Computed values

Task: estimate the PBE result for HfMgO3 (No. 161).
Answer: static dielectric constant 18

Q: What does SevenNet-l3i5 (machine-learned potential) give for a (11-20) slab of ZnCdMgO3 (No. 156) (9.4 Å slab)?
A: The γ_surf is 1.2 J m-2.

Task: estimate the r2SCAN result for the point defect Fe_{Mn} (site 1 of 2) in Mn2SrO4 (No. 15) (site fraction 1/8).
Answer: total spin moment m_s of the cell 1 Bohr magnetons and largest on-site spin moment 3.136 Bohr magnetons

Task: estimate the PBEsol result for Sn substituting for Al in GaAlNAs (R3m) (1 in 7).
Answer: density of states within about 0.4 eV of the Fermi energy 0.105 states/eV per atom